DFT results

Q: What does LDA give for CaNi4Sb2(100) in No. 136 (film thickness 11.3 Å) (remark: doubtful: it includes the strain energy of another functional's geometry)?
A: The surface energy is 1.13 J/m².

Task: estimate the HSE12s result for MgAu2Bi(110) in No. 123 (film thickness 12.1 Å) (remark: doubtful: it includes the strain energy of another functional's geometry).
Answer: surface energy 0.55 J/m²

Q: What does optB88-vdW give for BaLaNO(100) in No. 29 (film thickness 11.1 Å) (remark: doubtful: it includes the strain energy of another functional's geometry)?
A: The surface energy is 0.86 J/m².

Q: What does r2SCAN give for the (110) face of magnesium boron nitride (Mg3BN3) in No. 123 (film thickness 4.4 Å)?
A: The surface energy is 0.84 J/m².

Q: What does r2SCAN give for URh2Ge2(100) in No. 129 (film thickness 8.3 Å) (remark: not the ground state; doubtful: it includes the strain energy of another functional's geometry)?
A: The surface energy is 1.29 J/m².

Task: estimate the PBEsol result for the (11-20) surface of Co4NiCu2 in R3m (4.9 Å film).
Answer: surface energy 2.58 J/m²

Task: estimate the PBEsol result for antifluorite lithia(110) (film thickness 4.9 Å).
Answer: surface energy 1.05 J/m²

Q: What does r2SCAN give for the (11-20) surface of KAsF6 in R-3m (11.2 Å film)?
A: The surface energy is 0.12 J/m².

Q: What does HSE06 give for the (010) surface of MoRuNi in P21/m (4.2 Å film) (remark: doubtful: it includes the strain energy of another functional's geometry)?
A: The surface energy is 2.57 J/m².

Task: estimate the HISS result for TlInF3(010) in No. 12 (film thickness 8.7 Å) (remark: doubtful: it includes the strain energy of another functional's geometry).
Answer: surface energy 0.24 J/m²

Task: estimate the r2SCAN result for ZrTa3Al2C2(11-20) in No. 156 (film thickness 7.8 Å).
Answer: surface energy 2.69 J/m²

Task: estimate the HSE12s result for Zr3Ti2N5(010) in No. 71 (film thickness 8.9 Å) (remark: doubtful: it includes the strain energy of another functional's geometry).
Answer: surface energy 1.52 J/m²